Compound & Symmetry & System & Functional & Remark & Calculated electronic band gap [eV] & measured \\
\hline
cubic BN & F-43m, no. 216 & - & LDA & - & 4.38 & band gap = 6.2 eV (cubic, indirect) \\
monoclinic NbAlLu$_{4}$O$_{10}$ & Cc, no. 9 & -3.6% isotropic strain within the (100) plane & r²SCAN & - & 3.79 & - \\
orthorhombic VScSiGe & Pmc2$_{1}$, no. 26 & -2.4% isotropic strain within the (100) plane & PBEsol & - & 0.00 & - \\
orthorhombic K$_{2}$Se$_{3}$ & Cmc2$_{1}$, no. 36 & -2% isotropic strain within the (010) plane & LDA & - & 0.70 & - \\
CdBrI & P3m1 & - & PBE0@PBE & - & 3.75 & - \\
trigonal TiSiC$_{2}$ & P3m1, no. 156 & +1.6% biaxial strain in (0001), no Poisson relaxation & LDA & - & 0.76 & - \\
cubic Fe$_{4}$ScGd & F-43m, no. 216 & pressurized to 6 GPa & PBEsol & not the ground state & 0.00 & - \\
Ru3WO8 & R-3 & +0.8% biaxial strain in the (0001) plane & PBE & - & 0.00 & - \\
MgSnO3 & R32 & +2.4% uniaxial strain along [11-20], other dimensions held & GLLB-SC & - & 4.50 & MgSnO3 (phase not stated): optical gap = 3.38 eV (film, direct allowed, spray-deposited from 1:1 Mg:Sn solution, annealed at 500 C, Tauc plot) \\
trigonal Cs$_{3}$Cl$_{2}$Br & P-3m1, no. 164 & - & GW (G0W0 from PBE) & - & 7.13 & - \\
tetragonal Zr$_{2}$HfSr$_{3}$O$_{9}$ & P4/mmm, no. 123 & - & HSE06@PBE & - & 5.26 & - \\
tetragonal Hg$_{3}$CdTe$_{4}$ & P-4m2, no. 115 & strained +4.5% in shear between [100] and [001] & HSE06 & doubtful: the step to a band edge, which was taken from another method's bands, may not hold here & 0.22 & - \\